First-principles data

Cu2Si2Th (#139)
functional: r2SCAN
rigidity modulus: 79 GPa
Young modulus: 199 GPa

CoLiPd2 (#187)
functional: r2SCAN
formation enthalpy: -0.11 eV/atom

BiIn2Se (#141)
functional: r²SCAN+rVV10
formation enthalpy: -0.30 eV/atom

Li2S4SiZn (#7), ISPIN = 1
functional: r²SCAN+rVV10
theoretical density: 2.55 g/cc
cohesive energy per atom: 3.92 eV/atom

S6Sb3Y (#31)
functional: r2SCAN
rigidity modulus: 15 GPa
Young modulus: 36 GPa

BBeGaO4 (#24)
functional: r²SCAN, Reuss's bound at 300 K
r2SCAN Reuss-averaged bulk modulus at 300 K: 197.7 GPa

Fe4P12Pa (#204)
functional: r2SCAN
largest atom-resolved magnetic moment: 0.77 μ_B
μ_0M_s: 0.05 T
magnetic energy difference ΔE = E_other − E_FM (lowest-energy other order): 5 meV per magnetic atom

CsCu3Se3 (#193)
functional: r²SCAN+rVV10
optical transmission window width above the lowest-energy plasmon: 1.32 eV
hyperbolic bandwidth: 1.23 eV
CIELAB chroma: 56
CIELAB L*: 57
CIELAB a*: 8
CIELAB b*: 56

As2TeSe2 (C2/m)
functional: AMSET (on HSE06's bands)
electron drift mobility in the photodiode: 179.5 cm²/(V s)
μ_h (photodiode): 51.7 cm²/(V s)

BaSb2Zn2 (#62)
functional: r2SCAN
formation enthalpy: -0.67 eV/atom

coesite (SiO2) (C2/c)
functional: PBEsol
net spin moment: 0.00 Bohr magnetons per atom

Ga4N4OZn (#160), temperature: 300, grain: 20
functional: r2SCAN
c-axis κ_lat at 300 K from first-principles Boltzmann transport (r²SCAN): 47.97 W m⁻¹ K⁻¹